monoclinic Ba3Mg2O14Si4Sr (Cm), conduction-band electrons | r2SCAN + SOC | S at carrier concentration 1e+18 cm⁻³ and T = 600 K: -488 μV K⁻¹ | S at carrier concentration 1e+19 cm⁻³ and T = 600 K: -292 μV K⁻¹ | S at carrier concentration 1e+20 cm⁻³ and T = 600 K: -120 μV K⁻¹
MgHgZn2S4 (I-42m), electrons | r2SCAN + SOC | S at carrier concentration 1e+18 cm⁻³ and T = 600 K: -387 μV K⁻¹ | S at carrier concentration 1e+19 cm⁻³ and T = 600 K: -199 μV K⁻¹ | S at carrier concentration 1e+20 cm⁻³ and T = 600 K: -65 μV K⁻¹
cubic HfO2 (Fm-3m), valence-band holes | r2SCAN + SOC | S at carrier concentration 1e+18 cm⁻³ and T = 600 K: 720 μV K⁻¹ | S at carrier concentration 1e+19 cm⁻³ and T = 600 K: 522 μV K⁻¹ | S at carrier concentration 1e+20 cm⁻³ and T = 600 K: 326 μV K⁻¹ | S at carrier concentration 1e+21 cm⁻³ and T = 600 K: 147 μV K⁻¹
monoclinic Ca2GaGeN (P21/m), conduction-band electrons | HSE06 + SOC | S at carrier concentration 1e+18 cm⁻³ and T = 600 K: 25 μV K⁻¹ | S at carrier concentration 1e+19 cm⁻³ and T = 600 K: -405 μV K⁻¹ | S at carrier concentration 1e+20 cm⁻³ and T = 600 K: -249 μV K⁻¹ | S at carrier concentration 1e+21 cm⁻³ and T = 600 K: -83 μV K⁻¹
CaZnSbF (P4/nmm), holes | r2SCAN + SOC (remark: The undoped crystal's own electrons and holes change the coefficient by 10 μV/K or more up to 10¹⁹ per cm³ at 600 K and up to 10¹⁹ at 900 K, and the second set's often at heavier doping and lower temperature too. Those values, of which some even have their sign reversed, hang on the gap, and on giving electrons and holes the same relaxation time. r2SCAN usually makes a gap too narrow. HSE06 gives these bands a gap of 0.76 eV) | S at carrier concentration 1e+18 cm⁻³ and T = 600 K: 78 μV K⁻¹ | S at carrier concentration 1e+19 cm⁻³ and T = 600 K: 407 μV K⁻¹ | S at carrier concentration 1e+20 cm⁻³ and T = 600 K: 256 μV K⁻¹ | S at carrier concentration 1e+21 cm⁻³ and T = 600 K: 97 μV K⁻¹
triclinic Sr4Hf3ZrO12 (strontium hafnium zirconium oxide) (P-1), valence-band holes | HSE06 + SOC | S at carrier concentration 1e+18 cm⁻³ and T = 600 K: 863 μV K⁻¹ | S at carrier concentration 1e+19 cm⁻³ and T = 600 K: 665 μV K⁻¹ | S at carrier concentration 1e+20 cm⁻³ and T = 600 K: 467 μV K⁻¹ | S at carrier concentration 1e+21 cm⁻³ and T = 600 K: 269 μV K⁻¹
tetragonal Cu3O4P (I-42m), conduction-band electrons | HSE06 + SOC | S at carrier concentration 1e+18 cm⁻³ and T = 600 K: -477 μV K⁻¹ | S at carrier concentration 1e+19 cm⁻³ and T = 600 K: -282 μV K⁻¹ | S at carrier concentration 1e+20 cm⁻³ and T = 600 K: -112 μV K⁻¹
triclinic CeHf3O8 (cerium hafnium oxide) (P1), conduction-band electrons | HSE06 + SOC (remark: The electrons are so heavy that they may hop rather than move in bands, which the calculation assumes) | S at carrier concentration 1e+18 cm⁻³ and T = 600 K: -872 μV K⁻¹ | S at carrier concentration 1e+19 cm⁻³ and T = 600 K: -673 μV K⁻¹ | S at carrier concentration 1e+20 cm⁻³ and T = 600 K: -475 μV K⁻¹ | S at carrier concentration 1e+21 cm⁻³ and T = 600 K: -275 μV K⁻¹
K2PdBr4 (P4/mmm), electrons | HSE06 + SOC | S at carrier concentration 1e+18 cm⁻³ and T = 600 K: -608 μV K⁻¹ | S at carrier concentration 1e+19 cm⁻³ and T = 600 K: -411 μV K⁻¹ | S at carrier concentration 1e+20 cm⁻³ and T = 600 K: -221 μV K⁻¹ | S at carrier concentration 1e+21 cm⁻³ and T = 600 K: -69 μV K⁻¹
ScAlN2 (Pmc21), electrons | HSE06 + SOC | S at carrier concentration 1e+18 cm⁻³ and T = 600 K: -662 μV K⁻¹ | S at carrier concentration 1e+19 cm⁻³ and T = 600 K: -464 μV K⁻¹ | S at carrier concentration 1e+20 cm⁻³ and T = 600 K: -274 μV K⁻¹ | S at carrier concentration 1e+21 cm⁻³ and T = 600 K: -114 μV K⁻¹
orthorhombic BaF5Sb (Pbcm), valence-band holes | HSE06 + SOC | S at carrier concentration 1e+18 cm⁻³ and T = 600 K: 696 μV K⁻¹ | S at carrier concentration 1e+19 cm⁻³ and T = 600 K: 498 μV K⁻¹ | S at carrier concentration 1e+20 cm⁻³ and T = 600 K: 301 μV K⁻¹ | S at carrier concentration 1e+21 cm⁻³ and T = 600 K: 123 μV K⁻¹
triclinic CaHO4P (P1), conduction-band electrons | r2SCAN + SOC | S at carrier concentration 1e+18 cm⁻³ and T = 600 K: -503 μV K⁻¹ | S at carrier concentration 1e+19 cm⁻³ and T = 600 K: -307 μV K⁻¹ | S at carrier concentration 1e+20 cm⁻³ and T = 600 K: -132 μV K⁻¹
xenotime O4PY, conduction-band electrons | r2SCAN + SOC | S at carrier concentration 1e+18 cm⁻³ and T = 600 K: -774 μV K⁻¹ | S at carrier concentration 1e+19 cm⁻³ and T = 600 K: -576 μV K⁻¹ | S at carrier concentration 1e+20 cm⁻³ and T = 600 K: -378 μV K⁻¹ | S at carrier concentration 1e+21 cm⁻³ and T = 600 K: -189 μV K⁻¹
monoclinic SSe2Zr (P21/m), valence-band holes | r2SCAN + SOC (remark: The undoped crystal's own electrons and holes change the coefficient by 10 μV/K or more up to 10¹⁸ per cm³ at 600 K and up to 10¹⁹ at 900 K, and the second set's often at heavier doping and lower temperature too. Those values, of which some even have their sign reversed, hang on the gap, and on giving electrons and holes the same relaxation time. r2SCAN usually makes a gap too narrow. HSE06 gives these bands a gap of 1.25 eV) | S at carrier concentration 1e+18 cm⁻³ and T = 600 K: 579 μV K⁻¹ | S at carrier concentration 1e+19 cm⁻³ and T = 600 K: 537 μV K⁻¹ | S at carrier concentration 1e+20 cm⁻³ and T = 600 K: 342 μV K⁻¹ | S at carrier concentration 1e+21 cm⁻³ and T = 600 K: 153 μV K⁻¹
Y3In3HfSe8 (R-3m), holes | HSE06 + SOC | S at carrier concentration 1e+18 cm⁻³ and T = 600 K: 411 μV K⁻¹ | S at carrier concentration 1e+19 cm⁻³ and T = 600 K: 224 μV K⁻¹ | S at carrier concentration 1e+20 cm⁻³ and T = 600 K: 78 μV K⁻¹
orthorhombic MgZnO2 (magnesium zinc oxide) (Pna21), valence-band holes | r2SCAN + SOC | S at carrier concentration 1e+18 cm⁻³ and T = 600 K: 826 μV K⁻¹ | S at carrier concentration 1e+19 cm⁻³ and T = 600 K: 627 μV K⁻¹ | S at carrier concentration 1e+20 cm⁻³ and T = 600 K: 429 μV K⁻¹ | S at carrier concentration 1e+21 cm⁻³ and T = 600 K: 235 μV K⁻¹